Calculated properties

## MoO2Cl2* dissociation to MoOCl2* + O* on O/Mo(110) with an initial coverage of 10.7 O atoms/nm², surface cell area 1.12 nm²
RPBE//rev-vdW-DF2 results
remark: the layer has a lower arrangement that the search missed; the barrier may be far too high, as the path may not begin at the reactant's lowest pose; the layer rearranges into a higher form than its reference, and a lower one may exist
E_TS − E(gas-phase reactant): -0.02 eV
transition-state destabilization relative to the clean surface, both energies referenced to the gas (positive = less stable): 2.79 eV

## α-cristobalite SiO2(101) with 4.9 OCH3 per nm², reaction OMe* + aniline → NHPh* + MeOH, 1.63 nm² cell, gas at 10 Pa
transition-state theory on ωB97M-V//r2SCAN+rVV10 results
remark: r2SCAN+rVV10 missed its lab check on sticking probabilities
activation energy for reaction out of the adsorbed state from the Arrhenius equation at 250 °C: 1.92 eV
log10 of the forward rate constant from the adsorbed state (s⁻¹) at 250 °C: -8.0
log10 of the reverse rate constant in s⁻¹ at 250 °C: -3.4
log10 γ (γ = reaction probability per collision) at 250 °C: -19.7

## freestanding (011)-oriented ZrO2 thin film 8 cation layers thick, cut from the ferroelectric orthorhombic Pca2_1 phase, polar axis [001], positive face: F⁻ added, negative face: O → F, 2 each per 38 Å²
r2SCAN+rVV10 results
remark: not checked against measurements; it may have no barrier to the lower form; only metastable
⟨M–F⟩ bond length of 2-coordinated F at the negative polar (P⁻) termination: 2.21 angstrom
Bader charge averaged over F atoms bound to 2 cations on the face with negative polarization charge: -0.79 e
⟨M–F⟩ bond length of 3-coordinated F at the negative polar (P⁻) termination: 2.34 angstrom
Bader charge averaged over F atoms bound to 3 cations on the face with negative polarization charge: -0.82 e
⟨M–O⟩ bond length of 2-coordinated O at the negative polar (P⁻) termination: 2.00 angstrom
Bader charge averaged over O atoms bound to 2 cations on the face with negative polarization charge: -1.25 e

## conversion of adsorbed NCHO and adsorbed oxygen into adsorbed NCO and adsorbed OH on Cu(111)
RPBE//rev-vdW-DF2 results
remark: not checked against measurements
ΔE_rxn (species adsorbed separately): -1.22 eV